Simulation summary

Ba,Mo-codoped polar orthorhombic HfO₂ (Pca2₁) with 3.12% Ba and 3.12% Mo on the cation sites (relaxed lattice parameters and positions (zero stress), one Hf₃₀BaMoO₆₄ SQS, no configurational averaging) was studied in r²SCAN+rVV10 (remark: not checked against measurements), where its orientationally averaged ε∞ equals 4.87. Within r²SCAN, Al,Mo-codoped polar orthorhombic HfO₂ (Pca2₁) with 6.25% Al and 3.12% Mo on the cation sites (relaxed lattice parameters and positions (zero stress), one Hf₂₉Al₂MoO₆₄ SQS, no configurational averaging) (remark: not checked against measurements) is found to have an orientationally averaged ε∞ of 4.74. tetragonal (P42/nmc) HfO2 with La on 12.5% of the cation sites and compensating vacancies on 3.12% of the O sites (clamped to the polar phase's (001) plane at +2% biaxial strain, in its own lowest orientation, one quasi-random Hf28La4O62 cell) was studied in DFT-LDA (remark: not checked against measurements; the tetragonal cell is distorted, and is tetragonal only on average), where its orientationally averaged ε∞ equals 5.06. Y+V co-substituted HfO₂ with the tetragonal P42/nmc structure (cation-site fractions: 9.38% Y, 9.38% V) (relaxed lattice parameters and positions (zero stress), one Hf₂₆Y₃V₃O₆₄ SQS, no configurational averaging) was studied in r²SCAN (remark: not checked against measurements; the tetragonal cell is distorted, and is tetragonal only on average; the cell is held, and may deform if free), where its orientationally averaged ε∞ equals 4.85. Within r²SCAN+rVV10, Sc,Mo-codoped polar orthorhombic HfO₂ (Pca2₁) with 12.5% Sc and 6.25% Mo on the cation sites (relaxed lattice parameters and positions (zero stress), one Hf₂₆Sc₄Mo₂O₆₄ SQS, no configurational averaging) (remark: not checked against measurements) is found to have an orientationally averaged ε∞ of 4.97. Gd,Ge-codoped t-Hf₀.₅Zr₀.₅O₂ (P42/nmc) with 6.25% Gd and 3.12% Ge on the cation sublattice and 1.56% of O sites vacant for charge compensation (relaxed lattice parameters and positions (zero stress), one Zr₁₅Hf₁₄Gd₂GeO₆₃ SQS, no configurational averaging) was studied in GGA-PBEsol (remark: not checked against measurements), where its orientationally averaged ε∞ equals 5.29. Mg,Nb-codoped polar orthorhombic HfO₂ (Pca2₁) with 6.25% Mg and 12.5% Nb on the cation sites (relaxed lattice parameters and positions (zero stress), one Hf₂₆Nb₄Mg₂O₆₄ SQS, no configurational averaging) was studied in GGA-PBEsol (remark: not checked against measurements), where its orientationally averaged ε∞ equals 5.32. Within r²SCAN+rVV10, tetragonal (P42/nmc) ZrO₂ doped with Mg on 3.12% of the cation sites, with compensating vacancies on 1.56% and uncompensated vacancies on 1.56% of the O sites (relaxed lattice parameters and positions (zero stress), one Zr₃₁MgO₆₂ SQS, no configurational averaging) (remark: not checked against measurements) is found to have an orientationally averaged ε∞ of 5.26. polar orthorhombic (Pca21) Hf0.5Zr0.5O2 with Al on 6.25% of the cation sites and F on 3.12% of the anion sites (stress-free, one quasi-random Hf15Zr15Al2O62F2 cell) was studied in r²SCAN (remark: not checked against measurements), where its orientationally averaged ε∞ equals 4.71. Within r²SCAN+rVV10, monoclinic (P21/c) Hf0.5Zr0.5O2 with Pr on 12.5% of the cation sites and compensating vacancies on 3.12% of the O sites (stress-free, one quasi-random Hf14Zr14Pr4O62 cell) (remark: not checked against measurements) is found to have an orientationally averaged ε∞ of 4.64. Al+V co-substituted HfO₂ with the tetragonal P42/nmc structure (cation-site fractions: 9.38% Al, 9.38% V) (relaxed lattice parameters and positions (zero stress), one Hf₂₆Al₃V₃O₆₄ SQS, no configurational averaging) was studied in r²SCAN+rVV10 (remark: not checked against measurements; the tetragonal cell is distorted, and is tetragonal only on average), where its orientationally averaged ε∞ equals 4.83. Within DFT-LDA, tetragonal (P42/nmc) Hf₀.₂₅Zr₀.₇₅O₂ doped with 6.25 at.% Ti (cation basis) (relaxed lattice parameters and positions (zero stress), one Zr₂₃Hf₇Ti₂O₆₄ SQS, no configurational averaging) (remark: not checked against measurements; the cell is held, and may deform if free) is found to have an orientationally averaged ε∞ of 5.59. Al,P-codoped polar orthorhombic Hf₀.₅Zr₀.₅O₂ (Pca2₁) with 6.25% Al and 6.25% P on the cation sites (relaxed lattice parameters and positions (zero stress), one Hf₁₄Zr₁₄Al₂P₂O₆₄ SQS, no configurational averaging) was studied in HSE (remark: not checked against measurements), where its orientationally averaged ε∞ equals 4.33. P21/c HfO₂ co-doped with 3.12% Al and 3.12% Y on the cation sublattice, charge-compensated by vacancies on 1.56% of O sites (relaxed lattice parameters and positions (zero stress), one Hf₃₀AlYO₆₃ SQS, no configurational averaging) was studied in HSE (remark: not checked against measurements), where its orientationally averaged ε∞ equals 4.20. Within r²SCAN+rVV10, polar orthorhombic (Pca21) Hf0.5Zr0.5O2 with Y on 6.25% of the cation sites and W on 3.12% of the cation sites (stress-free, one quasi-random Zr15Hf14Y2WO64 cell) (remark: not checked against measurements) is found to have an orientationally averaged ε∞ of 4.92. Within HSE, Sc+W co-substituted ZrO₂ with the tetragonal P42/nmc structure (cation-site fractions: 12.5% Sc, 6.25% W) (relaxed lattice parameters and positions (zero stress), one Zr₂₆Sc₄W₂O₆₄ SQS, no configurational averaging) (remark: not checked against measurements; the tetragonal cell is distorted, and is tetragonal only on average) is found to have an orientationally averaged ε∞ of 4.72. Y+V co-substituted HfO₂ with the tetragonal P42/nmc structure (cation-site fractions: 6.25% Y, 6.25% V) (relaxed lattice parameters and positions (zero stress), one Hf₂₈Y₂V₂O₆₄ SQS, no configurational averaging) was studied in r²SCAN (remark: not checked against measurements; the tetragonal cell is distorted, and is tetragonal only on average), where its orientationally averaged ε∞ equals 4.80. Within r²SCAN, tetragonal (P42/nmc) HfO2 with La on 6.25% of the cation sites and H on 3.12% of the anion sites (stress-free, one quasi-random Hf30La2O62H2 cell) (remark: not checked against measurements; the tetragonal cell is distorted, and is tetragonal only on average) is found to have an orientationally averaged ε∞ of 4.74. P21/c Hf₀.₅Zr₀.₅O₂ co-doped with 6.25% Gd and 3.12% Si on the cation sublattice, charge-compensated by vacancies on 1.56% of O sites (relaxed lattice parameters and positions (zero stress), one Zr₁₅Hf₁₄Gd₂SiO₆₃ SQS, no configurational averaging) was studied in HSE (remark: not checked against measurements), where its orientationally averaged ε∞ equals 4.27. La+Mo co-substituted ZrO₂ with the tetragonal P42/nmc structure (cation-site fractions: 12.5% La, 6.25% Mo) (relaxed lattice parameters and positions (zero stress), one Zr₂₆La₄Mo₂O₆₄ SQS, no configurational averaging) was studied in r²SCAN (remark: not checked against measurements; the tetragonal cell is distorted, and is tetragonal only on average), where its orientationally averaged ε∞ equals 5.03. monoclinic (P21/c) Hf0.25Zr0.75O2 with Ga on 6.25% of the cation sites and compensating vacancies on 1.56% of the O sites (stress-free, one quasi-random Zr23Hf7Ga2O63 cell) was studied in r²SCAN+rVV10 (remark: not checked against measurements), where its orientationally averaged ε∞ equals 4.74. ZrO₂:Ge,Ce (3.12 and 3.12 cat%, respectively) in the monoclinic P21/c phase (relaxed lattice parameters and positions (zero stress), one Zr₃₀GeCeO₆₄ SQS, no configurational averaging) was studied in DFT-LDA (remark: not checked against measurements), where its orientationally averaged ε∞ equals 5.34. Within r²SCAN+rVV10, Al+W co-substituted HfO₂ with the tetragonal P42/nmc structure (cation-site fractions: 12.5% Al, 6.25% W) (relaxed lattice parameters and positions (zero stress), one Hf₂₆Al₄W₂O₆₄ SQS, no configurational averaging) (remark: not checked against measurements; the tetragonal cell is distorted, and is tetragonal only on average) is found to have an orientationally averaged ε∞ of 4.66. Within DFT-LDA, tetragonal (P42/nmc) ZrO2 with Al on 3.12% of the cation sites and Cl on 1.56% of the anion sites (stress-free, one quasi-random Zr31AlO63Cl cell) (remark: not checked against measurements) is found to have an orientationally averaged ε∞ of 5.54. Within r²SCAN, Ba,W-codoped polar orthorhombic Hf₀.₅Zr₀.₅O₂ (Pca2₁) with 6.25% Ba and 6.25% W on the cation sites (relaxed lattice parameters and positions (zero stress), one Hf₁₄Zr₁₄Ba₂W₂O₆₄ SQS, no configurational averaging) (remark: not checked against measurements) is found to have an orientationally averaged ε∞ of 4.91. Within r²SCAN, Ge+Ce co-substituted Hf₀.₅Zr₀.₅O₂ with the tetragonal P42/nmc structure (cation-site fractions: 6.25% Ge, 6.25% Ce) (relaxed lattice parameters and positions (zero stress), one Hf₁₄Zr₁₄Ge₂Ce₂O₆₄ SQS, no configurational averaging) (remark: not checked against measurements; the tetragonal cell is distorted, and is tetragonal only on average) is found to have an orientationally averaged ε∞ of 4.98. Within GGA-PBEsol, P21/c Hf₀.₅Zr₀.₅O₂ co-doped with 6.25% La and 6.25% Gd on the cation sublattice, charge-compensated by vacancies on 3.12% of O sites (relaxed lattice parameters and positions (zero stress), one Hf₁₄Zr₁₄La₂Gd₂O₆₂ SQS, no configurational averaging) (remark: not checked against measurements) is found to have an orientationally averaged ε∞ of 5.05. tetragonal (P42/nmc) HfO₂ doped with Mg on 3.12% of the cation sites, with compensating vacancies on 1.56% and uncompensated vacancies on 3.12% of the O sites (relaxed lattice parameters and positions (zero stress), one Hf₃₁MgO₆₁ SQS, no configurational averaging) was studied in r²SCAN+rVV10 (remark: not checked against measurements; the tetragonal cell is distorted, and is tetragonal only on average; the cell is held, and may deform if free; the atoms moved further after the cell was relaxed, which leaves some stress), where its orientationally averaged ε∞ equals 4.99. Within HSE, Sr+Nb co-substituted HfO₂ with the tetragonal P42/nmc structure (cation-site fractions: 3.12% Sr, 6.25% Nb) (relaxed lattice parameters and positions (zero stress), one Hf₂₉Nb₂SrO₆₄ SQS, no configurational averaging) (remark: not checked against measurements; the tetragonal cell is distorted, and is tetragonal only on average) is found to have an orientationally averaged ε∞ of 4.50. polar orthorhombic (Pca21) ZrO2 with Ba on 3.12% of the cation sites and W on 3.12% of the cation sites (stress-free, one quasi-random Zr30BaWO64 cell) was studied in GGA-PBEsol (remark: not checked against measurements), where its orientationally averaged ε∞ equals 5.57. Within GGA-PBEsol, aluminum and hydrogen co-doped monoclinic Hf₀.₅Zr₀.₅O₂ (P21/c) with cation-site and anion-site dopant fractions of 6.25% and 3.12% respectively (relaxed lattice parameters and positions (zero stress), one Hf₁₅Zr₁₅Al₂O₆₂H₂ SQS, no configurational averaging) (remark: not checked against measurements) is found to have an orientationally averaged ε∞ of 5.06. Within HSE, ZrO₂:(Y,Cl) in the polar Pca2₁ phase, 6.25% cation-site Y and 3.12% anion-site Cl (relaxed lattice parameters and positions (zero stress), one Zr₃₀Y₂O₆₂Cl₂ SQS, no configurational averaging) (remark: not checked against measurements) is found to have an orientationally averaged ε∞ of 4.67.